When neutral Te_Sb (site 3 of 4) in triclinic Sb₄SeTe₅ (P1) (30-atom host supercell, chemical potentials taken from the elemental phases) is calculated with SevenNet-l3i5 (machine-learned potential), the formation energy is 0.57 eV.

When a neutral Si vacancy in LiSi2N3 (Cmc21) (36-atom cell, from the pure elements) is calculated with PET-OMat-S (machine-learned potential), the formation energy is 11.03 eV.

We ran PW91 on neutral Vac_Si (site 1 of 3) in open-framework Si (Si24) (Cmcm) (36-atom host supercell, chemical potentials taken from the elemental phases) (remark: doubtful: it includes the strain energy of another functional's geometry) and found that its formation energy is 3.44 eV.

We ran GGA-PBEsol on neutral Vac_Sc (site 2 of 3) in monoclinic AlGaN₅Sc₃ (Cm) (30-atom host supercell, chemical potentials taken from the elemental phases) and found that its formation energy is 9.15 eV.

We ran GGA-PBEsol on neutral Rh_Te in NiAs-type RhTe (supercell of 32 atoms, under rhodium-rich conditions) and found that its formation energy is 1.07 eV.

When neutral Vac_W (site 2 of 3) in tetragonal MoO₁₂W₃ (P4mm) (32-atom host supercell, chemical potentials taken from the elemental phases) is calculated with GGA-PBEsol, the formation energy is 17.34 eV.

We ran GGA-PBEsol on neutral Hf_Re in trigonal HfReSi (P31m) (27-atom host supercell, chemical potentials taken from the elemental phases) and found that its formation energy is 1.36 eV.

When neutral Vac_Sb (site 2 of 2) in orthorhombic AsIn₃Sb₂ (Imm2) (30-atom supercell under -0.75% (100) biaxial strain ({110} of the parent cubic lattice), pure-element chemical potentials) is calculated with GGA-PBEsol (remark: doubtful), the formation energy is 2.00 eV.